Simulation summary

We ran optB88-vdW on Ga₂TiMg in P4/mmm and found that its density of states within about 0.4 eV of the Fermi energy is 0.407 states/eV per atom.
When the IrNaRb₂Br₆ (10-10) surface in P-3m1 (thickness t = 12.7 Å) is calculated with r2SCAN+D3(BJ)-ATM+SOC (remark: doubtful: it includes the strain energy of another functional's geometry), the surface formation energy is 0.15 J m-2.
We ran sX-LDA on the Ca₃STe₂ (10-10) surface in P6₃/mmc (thickness t = 7.3 Å) (remark: doubtful: the cells may differ in a second way, such as a distortion that only some of them made, so their differences needn't come from the stated change) and found that its calculated electronic band gap is 0.84 eV.
When CaZn2Al2 in P4/nmm is calculated with r2SCAN+D3(BJ), the E_f is -0.29 eV atom⁻¹.
We ran GGA-PBEsol on PbY₆Ge₃Si₄ in P1 and found that its E_f is -0.77 eV atom⁻¹.
We ran HSE on the In₂Pt₅ (010) surface in Cccm (thickness t = 12.2 Å) and found that its calculated electronic band gap is 0.00 eV.
When Co₄AsSb₃ in Pmm2 is calculated with HSE, the density of states within about 0.4 eV of the Fermi energy is 0.459 states/eV per atom.
When Al₅NAs₄ in Cm is calculated with HISS (remark: doubtful), the directional harmonic mean hole mass ⟨1/m_h*⟩⁻¹ is 0.437 m0.
When the AlCu₂Pt (110) surface in F-43m (thickness t = 8.4 Å) is calculated with SOGGA (remark: doubtful: it includes the strain energy of another functional's geometry), the surface formation energy is 1.74 J m-2.
When Y₈C₃NSe₄ in R-3m is calculated with MS-B86bl, the density of states within about 0.4 eV of the Fermi energy is 0.167 states/eV per atom.
When a Li(Cu) center (site 2 of 3) in SnCu₂Au in Amm2 (12.5% Li doping) is calculated with DFT-LDA, the density of states within about 0.4 eV of the Fermi energy is 0.285 states/eV per atom.
When the SnNi (10-11) surface in P6/mmm (thickness t = 8.3 Å) is calculated with HSE (remark: doubtful: it includes the strain energy of another functional's geometry), the surface formation energy is 1.28 J m-2.
We ran optB88-vdW on S substituting for F in Na2TiF6 in P-31m (1 in 18) and found that its total magnetic moment per cell is 1 Bohr magnetons and its maximum local spin moment is 0.850 Bohr magnetons.
We ran DFT-LDA on IrSc₂O₆ in P4₂/mnm and found that its density of states within about 0.4 eV of the Fermi energy is 0.608 states/eV per atom.
We ran DFT-LDA on a neutral O interstitial in Y10Sn3As3 in P-62m (32-atom cell, from the pure elements) (remark: doubtful: it includes the strain energy of another functional's geometry) and found that its energy of formation is -6.05 eV.
When a P(As) center (site 1 of 2) in Sc₄As₃Te in P6₃/mmc (1 of 18 replaced) is calculated with GGA-PBEsol, the ΔE_sub is -0.27 eV.
We ran BLYP on YRu6P4 in P-6m2 (remark: doubtful: the average over energy may be far from the value at the Fermi level itself, and can even change the other way) and found that its density of states within about 0.4 eV of the Fermi energy is 0.479 states/eV per atom.
We ran r²SCAN on an In(Zn) center in WZn₂O₄ in C2/c (1 of 8 replaced) and found that its lattice parameter a is 7.948 Å, its cell length b is 10.86 Å, its lattice parameter c is 4.827 Å, its doped-site bond distance d_avg, averaged over the 4 nearest neighbours is 2.304 Å and its lattice volume change on a per-atom basis is 1.071 %.
When the (100) surface of FrNa2AsS4 in I-42m (7.2 Å film) is calculated with r2SCAN+D3(BJ), the VBM depth below vacuum is 5.82 eV.
We ran r²SCAN on SrGeV2O8 in C2/m and found that its calculated electronic band gap is 3.37 eV.
When the Al₂AgTi (100) surface in I-4m2 (thickness t = 3.9 Å) is calculated with r2SCAN+SOC, the electron work function is 3.88 eV.
We ran GGA-PBEsol on a (100) film of Ru4Ni3 (about 8 Å thick ({221} on the underlying cubic axes), with Ir for the outermost Ru) and found that its electron work function is 4.96 eV.
We ran DD-r2SCANH on a neutral La vacancy (site 1 of 3) in La3LuO6 in Pm (30-atom cell) (remark: doubtful) and found that its calculated max. energy gap near E_F is 3.153 eV.
We ran r²SCAN on La₂AcO₄I in P4/mmm and found that its calculated electronic band gap is 3.13 eV.